| Crystal | Symmetry | Case | Method | Remark | Result |
|---|---|---|---|---|---|
| Co4PdAl5 | P4/mmm | (101) surface, 8.3 Å film | PBEsol | doubtful: the differences between the cells may be largely numerical noise or rounding | work function 4.16 eV |
| cubic InRhRuHf | F-43m, No. 216 | gallium-on-indium substitution (Ga_In), substituted fraction x = 1/8 | optPBE-vdW | - | density of states within about 0.4 eV of the Fermi level 0.197 states/eV per atom |